{"compound": "ScZrC", "space_group": "R-3m", "method": "r2SCAN meta-GGA", "formation enthalpy [eV per atom]": -0.65}
{"compound": "L1₂-ordered Pd3Ag(1 1 1) surface", "method": "r2SCAN meta-GGA", "surface energy per unit area [J/m2]": 1.37}
{"compound": "In3W4Se11", "space_group": "P321", "method": "vdW-DF3-opt2", "total magnetic moment per atom [μB/atom]": 0.00}
{"compound": "MgZnBe2Se3S", "space_group": "Pm", "method": "HSE06 with spin-orbit coupling where it matters, at 300 K", "HSE06 density-of-states hole mass m_dh [m_0]": 0.66}
{"compound": "Y6Mg22Zr", "space_group": "R3m", "system": "interstitial H", "method": "r2SCAN meta-GGA", "H binding energy (one added atom) [eV]": 1.20, "effective volume of one added hydrogen atom [Å3]": 0.5, "net cell magnetic moment change ΔM for one added H atom [μ_B]": -0.51}
{"compound": "Pb3Ge2Se6(01-12) surface", "space_group": "R-3c", "method": "r2SCAN meta-GGA", "surface energy per unit area [J/m2]": 0.14}
{"compound": "CoIr2", "space_group": "P63/mmc", "method": "DFT-LDA", "bulk modulus [GPa]": 349}
{"compound": "chalcopyrite CdSiAs2", "space_group": "I-42d", "method": "r2SCAN+rVV10", "total magnetic moment per atom [μB/atom]": 0.00}
{"compound": "MnTiV4O14(10-10) surface", "space_group": "P-3", "method": "r2SCAN+U", "adsorption energy E_ads of H2O on a surface metal or metalloid cation [eV]": -1.65, "adsorption energy E_ads of NH3 on a surface metal or metalloid cation [eV]": -2.04, "relative energy of adsorption ΔE_ad(H2O) − ΔE_ad(NH3) at a surface metal or metalloid ion [eV]": 0.38}
{"compound": "LaRu2Si2", "space_group": "I4/mmm", "system": "(001) surface", "method": "r2SCAN meta-GGA", "surface energy per unit area [J/m2]": 1.36}
{"compound": "Mn3As(0 1 0) surface", "space_group": "Cmcm", "system": "slab: large", "method": "r2SCAN meta-GGA", "energy of oxygen adsorption with the regularized-restored SCAN (r²SCAN) functional [eV]": 1.13}
{"compound": "Sr4Al6O13", "space_group": "I-43m", "method": "r2SCAN meta-GGA", "formation enthalpy [eV per atom]": -3.27}
{"compound": "Mg2SnS4", "space_group": "Pnma", "system": "(100) surface", "method": "r2SCAN meta-GGA", "IP [eV]": 6.82}
{"compound": "SrCa3Mn8O16", "space_group": "Pm", "method": "a search for hops corrected in HSE06 (with a learned potential, which alone relaxed some or all structures)", "E_m(V_Ca) along the lowest-barrier path (HSE06) [eV]": 1.40}
{"compound": "Mg7Zn8Os(CO3)16", "space_group": "R-3", "method": "r2SCAN meta-GGA", "total magnetic moment per atom [μB/atom]": 0.00}
{"compound": "La3SnN", "space_group": "Pm-3m", "method": "DFT (PBEsol)", "shear modulus [GPa]": 46, "Young's modulus E [GPa]": 115}
{"compound": "BiInSn6Te8", "space_group": "R3m", "system": "interstitial H", "method": "r2SCAN meta-GGA", "remark": "may include the filling of a band", "H binding energy (one added atom) [eV]": -0.90}
{"compound": "orthorhombic LaYO3", "method": "r2SCAN meta-GGA", "density ρ [g/cm³]": 6.00, "formation energy ΔE_cp relative to the most competing phases [meV per atom]": 16, "cohesive energy [eV per atom]": 7.08}
{"compound": "HfTi2TaAu2N2", "space_group": "P21/m", "method": "r2SCAN meta-GGA", "bulk modulus [GPa]": 191}
{"compound": "AcAsS", "space_group": "P21/m", "system": "start: r²SCAN", "method": "GW (G0W0@r2SCAN)", "computed bandgap [eV]": 1.09}
{"compound": "Sc2ReSi2", "space_group": "P4/mbm", "method": "r2SCAN meta-GGA", "bulk modulus [GPa]": 151}
{"compound": "cubic ZrO", "method": "r2SCAN meta-GGA", "formation enthalpy [eV per atom]": -2.44}
{"compound": "Mg7Zn3O10", "space_group": "Cmmm", "method": "HSE06 with spin-orbit coupling where it matters, at 300 K", "n-type DOS effective mass m_d* at the HSE06 level [m_0]": 0.31}
{"compound": "Ti5Si3(11-22) surface", "space_group": "P63/mcm", "method": "DFT (PBEsol)", "surface energy per unit area [J/m2]": 2.28}